Simulation summary

formula, space group, case, method, remark, result
Nb2TiMo, "Cmm2, no. 35", -, HISS, -, mean density of states in a window of roughly ±0.2 eV centred on EF 0.992 states/eV per atom; average Fermi velocity 3.679 10⁵ m/s
B2 NiMn, Pm-3m, "+4.5% uniaxial strain along [111], other dimensions held", WC, -, mean density of states in a window of roughly ±0.2 eV centred on EF 0.776 states/eV per atom; average Fermi velocity 3.305 10⁵ m/s; DOS spin polarization near EF -57.18 %; highest spin magnetic moment among all atomic sites 3.538 μ_B
LaTaNbIr2, I-4m2, -, r2SCAN meta-GGA, -, mean density of states in a window of roughly ±0.2 eV centred on EF 0.622 states/eV per atom
La2AuGe, "Fm-3m, no. 225", -, DFT-LDA, -, mean density of states in a window of roughly ±0.2 eV centred on EF 1.159 states/eV per atom; average Fermi velocity 2.585 10⁵ m/s
PdAg3, "P6_3/mmc, no. 194", -, M11-L, -, mean density of states in a window of roughly ±0.2 eV centred on EF 0.245 states/eV per atom
ZnLaSn, "I4/mmm, no. 139", -, SCAN, "doubtful: the average over energy may be far from the value at the Fermi level itself, and can even change the other way", mean density of states in a window of roughly ±0.2 eV centred on EF 0.433 states/eV per atom
PdSi2, "Fm-3m, no. 225", in the unit cell of NiSi2, DFT-LDA, -, mean density of states in a window of roughly ±0.2 eV centred on EF 0.286 states/eV per atom; average Fermi velocity 5.766 10⁵ m/s
Li7Zn, Fm-3m, -, MS2, -, mean density of states in a window of roughly ±0.2 eV centred on EF 0.472 states/eV per atom